Calculated properties

Compound, Case, Method, Remark, Net Rh growth per cycle (400 °C) [atoms/nm²]
"thermal ALD of Rh on Rh(100) from Rh(cod)Cp, then NH3", "doses: 10 Pa for 2 s then 100 Pa for 10 s, with 5 s purges, cod: 1,5-cyclooctadiene", a mean-field microkinetic model on rev-vdW-DF2 (worse than guessing on published processes), "this model missed its lab check; the model has no sink for the precursor's carbon, so any that stays limits growth; saturation is unsure, as dense layers rebuild the surface; no growth of Rh; that may be false, as this functional puts deposition too far uphill", 0.019